Simulation summary

crystal, space group, system, theory, result
CdHgSeTe, Pmm2, +3% biaxial strain in the (010) plane, PBEsol, cell volume per atom 32.5 Å³ per atom
SrEu₄Ag₅, No. 123, -, PBEsol, crystallographic density D_x 7.872 g/cm³; mean nearest-neighbour distance 3.214 angstrom; a 3.753 angstrom; unit-cell parameter c 18.49 angstrom; Eu-site bond length averaged over the 14 nearest neighbours 3.431 angstrom